DFT results

Task: estimate the DFT-LDA result for Y-substituted wurtzite Zn$_{0.67}$Mg$_{0.33}$O (cation-site fraction 4.17%) with compensating cation vacancies (cation-site fraction 2.08%) (zero stress, one Zn$_{29}$Mg$_{16}$Y$_{2}$O$_{48}$ SQS supercell, coherent switching path through the planar layered-hexagonal structure).
Answer: P$_{s}$ along c (ΔP/2) 74.5 μC cm⁻²

Task: estimate the DFT (r2SCAN) result for wurtzite Al0.67Sc0.33N with Zn on 12.5% of the cation sites and compensating vacancies on 4.17% of the N sites (stress-free, one quasi-random Al26Sc16Zn6N46 cell, uniform polarization reversal through the layered hexagonal structure).
Answer: P$_{s}$ along c (ΔP/2) 88.2 μC cm⁻²